Crystal & System & Theory & Remark & Root-mean-square width of the entire electron spin resonance spectrum arising from indium, gallium and hydrogen hyperfine interactions [mT] & rms width of the whole ESR spectrum from In, Ga and H hyperfine coupling with the dominant nucleus omitted [mT] & Spin participation number divided by the number of atoms in the cell (N ≈ 170) \\
\hline
amorphous InGaZnO4 of low density (4.75 g/cm³) & O vacancy holding one H (charge 0; as H on metal; the missing O was bonded to 2 In, 1 Ga and 1 Zn; nearest metals Zn at 2.0 Å, Ga at 2.2 Å, In at 2.6 Å, In at 2.9 Å and Ga at 3.2 Å) & DFT-r2SCAN & not checked against measurements; a learned potential made the glass; this form is never the stable one in HSE06 & 715.4 & 36.2 & 0.021 \\